Calculated properties

ordered CuInTe<sub>0.5</sub>S<sub>1.5</sub> in C2, temperature: 300, mass of: Te, mass: 32.1 by Boltzmann equation in r2SCAN, with Te's mass set to 32.1 => relative coherence contribution to the lattice thermal conductivity at 300 K (BTE, r2SCAN, one element's mass changed) 1.79 %, four-phonon scattering fraction for heat-carrying modes at 300 K from the Boltzmann transport equation with r2SCAN and an altered atomic mass for one element 19.5 %, phonon MFP at 50% κ<sub>L</sub> accumulation at 300 K from the r2SCAN BTE with the atomic mass of one element modified 140.8 nm, κ<sub>L</sub> along a at 300 K (BTE, r2SCAN, one element's mass modified) 7.03 W/(m·K), κ<sub>L</sub> along b at 300 K (r2SCAN, phonon BTE, modified mass for one element) 6.60 W/(m·K), c-axis lattice thermal conductivity at 300 K from the Boltzmann transport equation in r2SCAN with the atomic mass of one element altered 7.23 W/(m·K)
MgHgSe2 in I-42d, temperature: 300, mass of: Hg, mass: 112.4 by Boltzmann equation in r2SCAN, with Hg's mass set to 112.4 => relative coherence contribution to the lattice thermal conductivity at 300 K (BTE, r2SCAN, one element's mass changed) 12.58 %, four-phonon scattering fraction for heat-carrying modes at 300 K from the Boltzmann transport equation with r2SCAN and an altered atomic mass for one element 34.7 %, phonon MFP at 50% κ<sub>L</sub> accumulation at 300 K from the r2SCAN BTE with the atomic mass of one element modified 25.1 nm, κ<sub>L</sub> along a at 300 K (BTE, r2SCAN, one element's mass modified) 0.98 W/(m·K), κ<sub>L</sub> along b at 300 K (r2SCAN, phonon BTE, modified mass for one element) 0.98 W/(m·K), c-axis lattice thermal conductivity at 300 K from the Boltzmann transport equation in r2SCAN with the atomic mass of one element altered 1.12 W/(m·K)